[TPSS] monoclinic Ni2 Pt1 Si4 Ti1 in Pm: electronic DOS in a window of about ±0.2 eV centered on the Fermi energy = 0.467 states/eV per atom
[r²SCAN] orthorhombic Re2 Ta1 Ti1 in Pmmm, biaxially strained by +1% in the (010) plane: electronic DOS in a window of about ±0.2 eV centered on the Fermi energy = 0.463 states/eV per atom
[GGA-PBEsol] Pb2ZrNbO6 in Pmm2: electronic DOS in a window of about ±0.2 eV centered on the Fermi energy = 0.293 states/eV per atom
[GGA-PBEsol] tetragonal Mo2 Ta2 W1 in I4mm, biaxially strained by +0.75% in the (001) plane: electronic DOS in a window of about ±0.2 eV centered on the Fermi energy = 0.509 states/eV per atom, energy relative to the unstrained structure = 2.379 meV atom⁻¹, mean in-plane stress σ_∥ (positive = tensile) = 3.592 GPa
[GGA-PBE] orthorhombic Ti3 W4 in Fmmm, +1.6% [001] uniaxial strain, lateral dimensions fixed: electronic DOS in a window of about ±0.2 eV centered on the Fermi energy = 1.224 states/eV per atom, energy relative to the unstrained structure = 3.191 meV atom⁻¹, applied uniaxial stress (σ > 0 for tension) = 4.310 GPa
[GGA-PBE] orthorhombic ordered Hf0.5Ti0.5Si in Pmc2_1, -2% strain applied along the [010] axis: electronic DOS in a window of about ±0.2 eV centered on the Fermi energy = 0.258 states/eV per atom
[GGA-PBE] orthorhombic Li1 Rh3 in Imm2, biaxially strained by -1.6% in the (100) plane: electronic DOS in a window of about ±0.2 eV centered on the Fermi energy = 0.904 states/eV per atom, mean carrier speed at the Fermi energy = 3.986 10⁵ m/s, mean in-plane stress σ_∥ (positive = tensile) = -5.879 GPa
[vdW-DF-cx] Ge2SeCTe5 in P3m1 (remark: doubtful: the average over energy may be far from the value at the Fermi level itself, and can even change the other way): electronic DOS in a window of about ±0.2 eV centered on the Fermi energy = 0.199 states/eV per atom
[LDA (VWN)] tetragonal ordered Sn0.5Ge0.5 in I-4m2: electronic DOS in a window of about ±0.2 eV centered on the Fermi energy = 0.462 states/eV per atom, mean carrier speed at the Fermi energy = 12.06 10⁵ m/s
[r²SCAN] MoSi2-type Hf2Cu, biaxially strained by -0.8% in the (001) plane: electronic DOS in a window of about ±0.2 eV centered on the Fermi energy = 0.457 states/eV per atom, mean carrier speed at the Fermi energy = 4.079 10⁵ m/s, energy relative to the unstrained structure = 1.432 meV atom⁻¹, mean in-plane stress σ_∥ (positive = tensile) = -1.451 GPa
[GGA-PBE] L12 ScPd3 in Pm-3m: electronic DOS in a window of about ±0.2 eV centered on the Fermi energy = 0.640 states/eV per atom, mean carrier speed at the Fermi energy = 3.740 10⁵ m/s, VRH shear modulus G = 61.54 GPa, E_VRH = 161.7 GPa, single-crystal elastic constant C11 = 197.3 GPa, single-crystal elastic constant C12 = 118.7 GPa
[GGA-PBEsol] NbMoNi4Al2 in P4/mmm, +4.5% shear strain between [001] and [100]: electronic DOS in a window of about ±0.2 eV centered on the Fermi energy = 0.620 states/eV per atom, energy relative to the unstrained structure = 8.303 meV atom⁻¹, σ_shear = 4.632 GPa
[r²SCAN] Y2VAs2O2 in P-6m2, at 2.5 GPa: electronic DOS in a window of about ±0.2 eV centered on the Fermi energy = 0.260 states/eV per atom, spin polarization ratio near the Fermi energy = 94.98 %, max. atomic spin moment m_s = 1.889 μ_B
[GGA-PBE] cubic Co1 Ni2 W1 in F-43m, lattice fixed to that of FeCoNi2: electronic DOS in a window of about ±0.2 eV centered on the Fermi energy = 1.026 states/eV per atom, mean carrier speed at the Fermi energy = 2.144 10⁵ m/s, max. atomic spin moment m_s = 0.000 μ_B
[GGA-PBEsol] rhombohedral Hf2 N5 Nb3 in R-3m (remark: doubtful): electronic DOS in a window of about ±0.2 eV centered on the Fermi energy = 0.389 states/eV per atom
[GGA-PBEsol] tetragonal Al3 Ir1 Ru4 Ti2 in P4mm, biaxially strained by -2.4% in the (001) plane, cell otherwise fixed (remark: doubtful: the k-mesh, or the interpolation on it, may be too coarse): electronic DOS in a window of about ±0.2 eV centered on the Fermi energy = 0.441 states/eV per atom
[GGA-PBEsol] hexagonal Sc1 Y1 in P-6m2, biaxially strained by +1.2% in the (0001) plane: electronic DOS in a window of about ±0.2 eV centered on the Fermi energy = 1.932 states/eV per atom, energy relative to the unstrained structure = 2.193 meV atom⁻¹, mean in-plane stress σ_∥ (positive = tensile) = 1.219 GPa
[DFT-LDA] tetragonal Cu1 O2 Pb1 in P4/nmm, biaxially strained by -1.6% in the (001) plane: electronic DOS in a window of about ±0.2 eV centered on the Fermi energy = 0.262 states/eV per atom, energy relative to the unstrained structure = 6.491 meV atom⁻¹, mean in-plane stress σ_∥ (positive = tensile) = -4.619 GPa
[r²SCAN] cubic platinum monosilicide in F-43m: electronic DOS in a window of about ±0.2 eV centered on the Fermi energy = 0.387 states/eV per atom, mean carrier speed at the Fermi energy = 9.994 10⁵ m/s, VRH shear modulus G = 2.93 GPa, E_VRH = 8.72 GPa, total-energy difference E − E_Pnma = 265.1 meV atom⁻¹
[GGA-PBEsol] trigonal Pb1 Sb2 Si1 in P3m1, lattice fixed to that of PbSiBi2: electronic DOS in a window of about ±0.2 eV centered on the Fermi energy = 0.285 states/eV per atom, mean carrier speed at the Fermi energy = 7.138 10⁵ m/s
[PW91] CV2 in P-3m1: electronic DOS in a window of about ±0.2 eV centered on the Fermi energy = 0.525 states/eV per atom, mean carrier speed at the Fermi energy = 2.154 10⁵ m/s
[r²SCAN+rVV10] NbReS2Se2 in P3m1: electronic DOS in a window of about ±0.2 eV centered on the Fermi energy = 0.704 states/eV per atom
[GGA-PBEsol] Si5Ge3Sn2 in R3m, +2.4% uniaxial strain along [0001], other dimensions held: electronic DOS in a window of about ±0.2 eV centered on the Fermi energy = 0.068 states/eV per atom, energy relative to the unstrained structure = 5.812 meV atom⁻¹, applied uniaxial stress (σ > 0 for tension) = 3.369 GPa
[GGA-PBE] VC in P-6m2, +2% biaxial strain in the (0001) plane, other dimensions held: electronic DOS in a window of about ±0.2 eV centered on the Fermi energy = 0.737 states/eV per atom, mean carrier speed at the Fermi energy = 2.656 10⁵ m/s, spin polarization ratio near the Fermi energy = -5.04 %, max. atomic spin moment m_s = 0.509 μ_B